Task: estimate the RPBE-D3//r2SCAN+rVV10 result for HNMe2 adsorbed on zinc-blende ZnS(110), with one H2S for each top Zn, a third of them split into SH and H (coverage 0.82 per nm², reacted: C2H8N (with H from the surface, unbound)) (remark: not checked against measurements; the surface is metastable, as it has a lower form; other products may be lower).
Answer: E_ads for reactive adsorption from the gas phase (negative if exothermic) -1.16 eV

Q: What does r2SCAN+rVV10 give for a single Sb adatom on bare TaC(100) (remark: this method missed its lab check on barriers)?
A: The activation energy for adatom hopping along the easiest direction is 0.974 eV.

Task: estimate the binary-encounter-Bethe (BEB) theory on G0W0 levels//ωB97X-D3(BJ) result for gaseous SiBr(OMe)3 (name: bromotrimethoxysilane) (remark: not checked against measurements).
Answer: total ionisation cross section σ_ion for 100 eV electrons 20.3 Å², total ionisation cross section σ_ion for 200 eV electrons 16.3 Å², total ionisation cross section σ_ion for 500 eV electrons 9.71 Å² and total ionisation cross section σ_ion for 1000 eV electrons 5.91 Å²

Task: estimate the r2SCAN+rVV10 result for Cs single atom on free-standing 1L 1T-PtSe2 with one V_Pt (where it lands from below).
Answer: Bader charge of Cs 0.86 e, Hirshfeld spin moment of Cs 0.01 Bohr magnetons, total magnetization 1 Bohr magnetons, minimum Cs–Se separation 3.69 angstrom and minimum Cs–Pt separation 3.71 angstrom